Calculated properties

1. NbPd$_{6}$Au (P4/mmm): r²SCAN density of states at the Fermi level 0.49 per eV per atom